DFT results

Crystal  Symmetry  System  Functional  Remark  Result
monoclinic NbTaC2  C2/m  C2/m order  DFT-LDA  -  average DOS within approximately ±0.4 eV of the Fermi level 0.346 states/eV per atom
orthorhombic Co2Cr  Pnma  -  TM  -  average DOS within approximately ±0.4 eV of the Fermi level 1.062 states/eV per atom
orthorhombic Pt8La2P  Amm2  +2.4% uniaxial strain along [100]  GGA-PBEsol  -  average DOS within approximately ±0.4 eV of the Fermi level 0.465 states/eV per atom; energy relative to the unstrained structure 6.787 meV atom⁻¹; axial stress under uniaxial loading (tensile positive) 4.980 GPa
monoclinic TaSn2TiSe3S5  Pm  -  rev-vdW-DF2  -  average DOS within approximately ±0.4 eV of the Fermi level 0.286 states/eV per atom
orthorhombic Al8Cu3NiRu4  Amm2  -  GGA-PBEsol  -  average DOS within approximately ±0.4 eV of the Fermi level 0.354 states/eV per atom
ZrTi3B2  P-1  -  MN15-L  -  average DOS within approximately ±0.4 eV of the Fermi level 0.640 states/eV per atom
tetragonal Co8WTiTa2  P-4m2  -  AM05  doubtful: the result may owe much to the strain of another method's geometry  average DOS within approximately ±0.4 eV of the Fermi level 1.551 states/eV per atom; spin polarization around the Fermi energy -15.70 %; largest local magnetic moment (spin contribution) 0.588 μB
rhombohedral CrNb2Ti2N5  R-3m  R-3m order with 29% unlike pairs  GGA-PBEsol  -  average DOS within approximately ±0.4 eV of the Fermi level 0.431 states/eV per atom; spin polarization around the Fermi energy -1.97 %; largest local magnetic moment (spin contribution) 1.966 μB